Calculations on orthorhombic CoPd₃Ni₂ (space group Amm2) (+3% biaxial strain in the (001) plane) with DFT (PBEsol) yield a net spin moment of 0.73 μ_B/atom.
With GFN1-xTB (tight binding), we obtain for h-BN (space group P6₃/mmc) (-1% biaxial strain in the (0001) plane) a lowest zone-centre optic mode frequency (negative when imaginary) of 16.61 cm^-1.
Calculations on orthorhombic MnTe (space group Cmc2₁) with DFT (PBEsol) yield an a of 4.379 angstrom, a cell length b of 7.384 angstrom, a cell parameter along the c axis of 7.182 angstrom, a ρ_calc of 5.220 g/cc, an average nearest-neighbor distance of 2.654 angstrom and a shortest Te–X distance (X in the first shell) of 2.654 angstrom. As measured, MnTe (hexagonal, P63/mmc) has a density of 6 g/cm³ (298 K).
Calculations on rhombohedral Ge₂InSbSe₅ (space group R3m) with MACE-MPA-0 (machine-learned potential) (remark: doubtful: it includes the strain energy of another functional's geometry) yield an E_f of -0.30 eV per atom.